With PBE0-D3(BJ)//ωB97X-D3(BJ), we obtain for the reaction PbI₃(g) + e⁻ → PbI₂⁻(g) + I(g) (remark: not checked against measurements) a thermochemical threshold at 0 K of -1.22 eV.
With CCSD(T)//ωB97X-D3(BJ), we obtain for the gas-phase dissociative ionization e⁻ + BH(NMe3) → BH + NMe3⁺ + 2 e⁻ (remark: not checked against measurements; a ground state's spin is unsure) a thermochemical threshold at 0 K of 8.87 eV.
With CCSD(T)//ωB97X-D3(BJ), we obtain for the gas-phase dissociative electron attachment e⁻ + ZnFBr → ZnBr⁻ + F (remark: not checked against measurements) a thermochemical threshold at 0 K of 3.02 eV.
Calculations on the gas-phase dissociative ionization e⁻ + WO(OMe) → W(OMe) + O⁺ + 2 e⁻ with B2GP-PLYP-D3(BJ)//ωB97X-D3(BJ) (remark: not checked against measurements; a ground state's spin is unsure) yield a thermochemical threshold at 0 K of 21.49 eV.
With ωB97M-V//ωB97X-D3(BJ), we obtain for the gas-phase dissociative ionization e⁻ + CoCp(CO)2 → CoCp(CO)⁺ + CO + 2 e⁻ (remark: not checked against measurements; unsure, as CCSD(T) disagrees; the double hybrid and the other functionals disagree; a ground state's spin is unsure) a thermochemical threshold at 0 K of 8.30 eV.
With r2SCAN-D4//ωB97X-D3(BJ), we obtain for dissociative electron ionisation of an isolated CoCl(CO)₂ molecule into CoCl(CO)⁺, neutral CO and 2 outgoing electrons (remark: not checked against measurements) a thermochemical threshold at 0 K of 10.46 eV.
With B2GP-PLYP-D3(BJ)//ωB97X-D3(BJ), we obtain for the gas-phase dissociative ionization e⁻ + CH2FCH=CH2 → C2H3⁺ + CH2F + 2 e⁻ (parent molecule: 3-fluoropropene) (remark: this method's mean absolute error is over its lab check's limit) a thermochemical threshold at 0 K of 12.84 eV.
Calculations on the gas-phase dissociative ionization e⁻ + CHClBrI → CClBrI⁺ + H + 2 e⁻ with B2GP-PLYP-D3(BJ)//ωB97X-D3(BJ) (remark: this method's mean absolute error is over its lab check's limit) yield a thermochemical threshold at 0 K of 11.50 eV.
Calculations on the gas-phase dissociative electron attachment e⁻ + SnF2(NH2)2 → SnF2(NH2)⁻ + NH2 with PBE0-D3(BJ)//ωB97X-D3(BJ) (remark: not checked against measurements) yield a thermochemical threshold at 0 K of -0.15 eV.
With B2GP-PLYP-D3(BJ)//ωB97X-D3(BJ), we obtain for the loss of F⁻ from IrH₂F on gas-phase electron attachment to leave neutral IrH₂ (remark: not checked against measurements) a thermochemical threshold at 0 K of 0.62 eV.
With PBE0-D3(BJ)//ωB97X-D3(BJ), we obtain for the gas-phase dissociative ionization e⁻ + THF → C4H7O⁺ (SMILES [CH]1CCCO1) + H + 2 e⁻ (parent molecule: tetrahydrofuran) a thermochemical threshold at 0 K of 10.03 eV.
With ωB97M-V//ωB97X-D3(BJ), we obtain for the gas-phase dissociative electron attachment e⁻ + AlMe2(CH2Ph) → AlMe(CH2Ph)⁻ + CH3 (remark: not checked against measurements) a thermochemical threshold at 0 K of 2.39 eV.
With r2SCAN-D4//ωB97X-D3(BJ), we obtain for the gas-phase dissociative ionization e⁻ + GeMe3(vinyl) → GeMe2(vinyl) + CH3⁺ + 2 e⁻ (remark: not checked against measurements) a thermochemical threshold at 0 K of 13.23 eV.
Calculations on the gas-phase dissociative ionization e⁻ + Mo(MeCp)(NO) → Mo(MeCp)⁺ + NO + 2 e⁻ with r2SCAN-D4//ωB97X-D3(BJ) (remark: not checked against measurements; a ground state's spin is unsure) yield a thermochemical threshold at 0 K of 9.55 eV.
With r2SCAN-D4//ωB97X-D3(BJ), we obtain for the gas-phase ion-pair formation e⁻ + GeH3(OSiMe3) → GeH3⁻ + OSiMe3⁺ (rearranged) + e⁻ (remark: not checked against measurements) a thermochemical threshold at 0 K of 8.73 eV.
Calculations on the gas-phase dissociative electron attachment e⁻ + Ir(PF3)2 → Ir(PF3) + PF3⁻ with PBE0-D3(BJ)//ωB97X-D3(BJ) (remark: not checked against measurements) yield a thermochemical threshold at 0 K of 1.85 eV.